Simulation summary

crystal	symmetry	case	method	remark	result
C-type Y2O3	-	H_i-H_i associate, charge 0, atom: Y with 6 O at 2.18 to 2.64 Å, 3.6 Å from the defect	HSE06 ΔSCF on r²SCAN geometries	such values missed their lab check, which had only other elements	ΔEB(Y 3d) relative to the same site in the perfect lattice 0.40 eV; Y 3d core-level binding energy shift relative to the average over Y sites in the perfect crystal 0.37 eV
H_i near the Si3N4/Al0.25Ga0.75N interface, both polar faces of Al0.25Ga0.75N	-	1.7 Å into the amorphous Si3N4 from interface 1, the metal face, (0001), of Al0.25Ga0.75N against Si3N4, bonded to 1 N at charge +1, bonded to 1 Ga at charge -1, Fermi level at the VBM of Al0.25Ga0.75N, against H2 molecules	DFT-HSE06	one site in one model; the H stays a proton, with its electrons on the stack's own atoms; not checked against measurements	formation energy (q = 0) 0.77 eV
OsSi	Pm-3m, No. 221	r2SCAN-relaxed structure	HSE06 + Boltzmann transport with a constant relaxation time	the same calculation in r2SCAN missed its lab check on Hall coefficients for a constant mean free path; the mean Hall coefficient's sign depends on the scattering that is assumed	normal Hall coefficient at 295 K (low field, negative for n-type conduction) 0.919 ×10⁻¹⁰ m³/C
sapphire (Al2O3)	-	N_O-N_O associate, charge +1, spin 1/2, about C1 symmetry, nucleus: N with 1 N at 1.42 Å and 3 Al at 1.86 to 2.01 Å, part of the defect, 1.42 Å from the atom with the most spin	DFT-HSE06	the sign means little, as η is near 1	quadrupolar coupling constant CQ for nitrogen-14 -5.09 MHz; nuclear quadrupole coupling asymmetry η 0.97
gaseous TaF2Cl3⁺	-	doublet, cation of: trichlorodifluorotantalum	ωB97X-D3(BJ)	-	zero point energy (ZPE) 0.234 eV; minimum harmonic frequency ω_min 24 1/cm; highest ν_harm 766 1/cm
amorphous oxide of In and Zn in the atomic ratio 1:2	-	O atom (bonded to 4 In; 3.50 Å from the defect) at interstitial H (charge -1; as a hydroxyl; nearest metals Zn at 2.4 Å, In at 2.4 Å, In at 2.8 Å, Zn at 3.0 Å and In at 3.0 Å)	DFT-r2SCAN	such values missed their lab check; a learned potential made the glass; it may ionize in a larger cell; metals trap two of the electrons, and in HSE06 such forms are almost never as stable as charge +1	¹⁷O NMR quadrupolar coupling parameter C_Q -2.29 MHz; asymmetry parameter of the nuclear quadrupole interaction 0.11
diffusion of the Al self-interstitial along the Σ5 (310)[001] symmetric tilt grain boundary in L12 Al3Sc	-	-	DFT-PBEsol	not checked against measurements	segregation energy relative to the same defect in bulk Al3Sc (negative = favourable) -2.41 eV
AlF3 adsorbed on the Ru (0001) facet	-	-	optB88-vdW//rev-vdW-DF2	the same calculation in rev-vdW-DF2 missed its lab check	chemisorption or physisorption energy (negative if bound) -1.59 eV; formation energy referenced to solid Al and gas-phase HF and H2 -5.65 eV